* amorphous HfO2 film surface with an areal OH density of 6.7/nm², reaction O-H* + HfCl4 → O-HfCl3* + HCl at a full inhibitor layer of benzoic acid (bound by PhCOOH + OH* → C7H5O2* + H2O; 5.0 per nm²), less one molecule per cell,, lateral cell area: 1.19 nm²: rev-vdW-DF2//r2SCAN+rVV10 (remark: not checked against measurements; a surface atom is drawn up, over an unknown barrier; one patch of a glass that a learned potential made; the inhibitors move aside, over an unknown barrier) reaction energy (from the separated reactants to the separated products) 0.59 eV
* pristine TiN(100), reaction CH3O3S* + H2 → MeSO3H + H* at a full inhibitor layer of methanesulfonic acid (bound by MeSO3H → CH3SO3* + ½ H2; 5.6 per nm²), surface cell area 1.78 nm², p = 10 Pa: transition-state theory on optB88-vdW//r2SCAN+rVV10 (remark: r2SCAN+rVV10 missed its lab check on layers' densities and losses) Arrhenius activation energy of the reaction from the adsorbed state (250 °C) 2.66 eV, log10 of the rate constant of the reaction from the adsorbed state in s⁻¹ (250 °C) -15.3, log10 of the reverse rate constant in s⁻¹ (250 °C) 9.4, Arrhenius activation energy of desorption of the gaseous product (250 °C) 1.10 eV, log10 of the rate constant of desorption of the gaseous product in s⁻¹ (250 °C) 9.3, log10 of the reaction probability per collision (250 °C) -28.3